DFT results

formula	space group	case	method	result
monoclinic Li2RbTlTeSe	Pm, #6	biaxially strained by -1.5% in the (001) plane	DFT (PBEsol)	maximum distance from Te to its first-shell neighbors 2.898 angstrom; strain component in the direction normal to (001) 0.872 %
monoclinic CrInTe4 (chromium indium telluride)	P2/m, #10	uniaxial strain ε = -4.5% along [010]	DFT (PBEsol)	maximum distance from Te to its first-shell neighbors 3.199 angstrom; mean transverse strain ε_trans 1.325 %
orthorhombic Cu2Rb2STe	Amm2, #38	uniaxial strain ε = -1.5% along [010]	HSE06 hybrid DFT	maximum distance from Te to its first-shell neighbors 2.453 angstrom
β-TeO2	Pbca	-	HSE06+D3	maximum distance from Te to its first-shell neighbors 2.124 angstrom
monoclinic Ca4Sr2SeTe5	C2/m, #12	uniaxial strain ε = -1% along [010]	HSE06 hybrid DFT	maximum distance from Te to its first-shell neighbors 3.306 angstrom; mean transverse strain ε_trans 0.263 %
monoclinic Ge6Se5Te	C2/m, #12	at 2 GPa	r2SCAN meta-GGA	maximum distance from Te to its first-shell neighbors 2.905 angstrom; volumetric change -4.450 %
triclinic Hg2Cd2Te3S	P1, #1	uniaxial strain ε = -2% along [001]	HSE06 hybrid DFT	maximum distance from Te to its first-shell neighbors 2.850 angstrom; mean transverse strain ε_trans 0.784 %
ZnTe	Pnma	at 1 GPa	r2SCAN meta-GGA	maximum distance from Te to its first-shell neighbors 2.600 angstrom; volumetric change -7.071 %
monoclinic TiW2S5Te	Cm, #8	biaxially strained by +0.5% in the (001) plane	HSE06+D3	maximum distance from Te to its first-shell neighbors 2.784 angstrom; strain component in the direction normal to (001) -0.418 %
monoclinic ZrTeSe4	C2/m, #12	biaxially strained by -3% in the (100) plane	HSE06+D3	maximum distance from Te to its first-shell neighbors 2.743 angstrom; strain component in the direction normal to (100) 1.710 %
monoclinic PtHf3S4Te4	P2/m, #10	biaxially strained by +1% in the (100) plane	r2SCAN+D3(BJ)	maximum distance from Te to its first-shell neighbors 2.948 angstrom; strain component in the direction normal to (100) -0.473 %
monoclinic Ga3Al3S6TeSe2	Cm, #8	biaxially strained by +2% in the (001) plane	HSE06 hybrid DFT	maximum distance from Te to its first-shell neighbors 2.528 angstrom; strain component in the direction normal to (001) -1.323 %